DFT results

Al3B2As5 (space group Cm), neutral B vacancy, 30-atom cell, from the pure elements
functional: LDA
remark: doubtful: it includes the strain energy of another functional's geometry
E_f: 1.44 eV

monoclinic Ru₅Nb₃Ta₂ (space group P2/m, No. 10), neutral Ta_Ru (next to 4 Nb, 6 Ru and 4 Ta), 30-atom cell, from the pure elements
functional: r2SCAN+SOC
remark: doubtful: it includes the strain energy of another functional's geometry
E_f: 1.58 eV

Sr2Zn3InAl4 (space group P-4m2), neutral Sr-on-Al antisite (site 1 of 3), 30-atom cell, from the pure elements
functional: GGA-PBEsol
remark: doubtful
E_f: 1.79 eV

InGaN2 (space group Cc), neutral Ga vacancy (site 2 of 2), 32-atom cell, from the pure elements
functional: N12
remark: doubtful: it includes the strain energy of another functional's geometry
E_f: 6.97 eV

trigonal Pd₂PtY₃Mg₃ (space group P31m, No. 157), neutral V_Y, 54-atom cell, from the pure elements
functional: r²SCAN
E_f: 2.66 eV

orthorhombic AlIn₅ (space group Fmmm, No. 69), neutral V_In (10-fold site), 24-atom cell, In-rich
functional: GGA-PBEsol
remark: doubtful
E_f: 0.31 eV

Sc4HfTiO10 (space group Cm), neutral Sc vacancy (site 3 of 4), 48-atom cell, from the pure elements
functional: WC
remark: doubtful: it includes the strain energy of another functional's geometry
E_f: 14.40 eV

trigonal Al₆Ga₂Ru (space group P31m, No. 157), neutral Ga_Al (13-fold site), 27-atom cell, from the pure elements
functional: r²SCAN
E_f: 0.15 eV